Simulation summary

According to r2SCAN meta-GGA, Mn$_{3}$VNb$_{2}$ (P6$_{3}$/mmc) (spins parallel) (remark: doubtful) has an atomic volume of 14.3 Å³ per atom. According to r2SCAN+rVV10, PbBi2O4 (C2/m) (remark: doubtful: it relaxed to a cell whose proportions differ from the given one's by over 8%) has an atomic volume of 17.2 Å³ per atom. According to DFT (PBEsol), MoPbF$_{6}$ (P312) (+3% uniaxial strain along [0001]) has a largest single-site spin moment (m$_{max}$) of 1.646 μ_B, a strain energy per atom of 1.427 meV per atom and a uniaxial stress (tension positive) of 0.861 GPa. According to OFR2, IrCrHf$_{2}$ (P4/mmm) has an atomic volume of 16.5 Å³ per atom. According to MS0, HfPtNi4 (F-43m) (+3.38% shear strain between [001] and [110]) has a DOS within ~0.2 eV of E$_{F}$ of 0.819 states/eV per atom. According to r2SCAN meta-GGA, SnAlFe$_{6}$C$_{2}$ (P4/mmm) (P4/mmm order with 67% unlike pairs) has a mass per unit volume of 7.388 g/cm^3 and an average nearest-neighbour interatomic distance of 2.076 Å. According to PET-OMat-S (machine-learned potential), GaFeCr$_{2}$ (F-43m) has a bulk modulus of 138 GPa. According to HSE06 hybrid DFT, CuTa2O6 (Cmmm) has a calculated band gap of 2.91 eV. When CuTa2O6 (phase not stated) is measured, the band gap is 2.4 eV (approximate). According to PET-OMAD-S (machine-learned potential), Mo$_{4}$W$_{2}$NbTa$_{2}$ (C2/m) has a lowest optical phonon frequency at Γ (imaginary shown as negative) of 112.1 cm⁻¹. According to PET-OMat-S+D3(BJ) (machine-learned potential), BiTe$_{2}$I$_{4}$ (P-1) has a lowest optical phonon frequency at Γ (imaginary shown as negative) of 17.55 cm⁻¹. At the PBEsol+SOC level, Mo (Pm-3n) shows a DOS within ~0.2 eV of E$_{F}$ of 0.626 states/eV per atom. According to BEEF-vdW, Mn$_{6}$V$_{5}$Si (Cmmm) (remark: doubtful: it includes the strain energy of another functional's geometry) has an enthalpy of formation of -0.26 eV per atom.